Simulation summary

GGA-PBEsol gives chalcopyrite As2GeZn ((110) in-plane biaxial strain of -1%) a lattice constant a of 5.652 Å, a cell length c of 11.08 Å, a mass per unit volume of 5.402 g/cm3, a ⟨d_NN⟩ of 2.424 Å, a d_min(As–first shell) of 2.422 Å and a longest As–neighbour distance in the first coordination sphere of 2.440 Å. Experiment gives unstrained As2GeZn (chalcopyrite, I-42d) a = 5.671, c = 11.153 Å (298 K) and a density of 5.32 g/cm³. r²SCAN predicts that CdNaSb in Pnma has a lattice constant a of 7.992 Å, a b-axis lattice constant of 4.745 Å, a cell length c of 8.524 Å, a mass per unit volume of 5.285 g/cm3, a ⟨d_NN⟩ of 2.997 Å and a d_min(Cd–first shell) of 2.890 Å.